formula; space group; system; method; result
HfZr6N7; I4/mmm; C substituting for N (site 1 of 4), 14.3% C; HSE; electronic DOS in a window of about ±0.4 eV centered on the Fermi energy 0.256 states/eV per atom
tetragonal Nb4RhPt3(110); P4/mmm, #123; 7.9 Å slab; GGA-PBEsol; surface energy σ 2.7 J m⁻²
cubic Fr2LiYAt6; Fm-3m, #225; Se_At defect, on 1 of 24 sublattice sites; r²SCAN+rVV10; "calculated largest gap near E_F 2.916 eV; calculated occupied-unoccupied gap 0.000 eV"
monoclinic CaZn3Ge2; C2/m, #12; -; GGA-PBEsol; electronic DOS in a window of about ±0.4 eV centered on the Fermi energy 0.247 states/eV per atom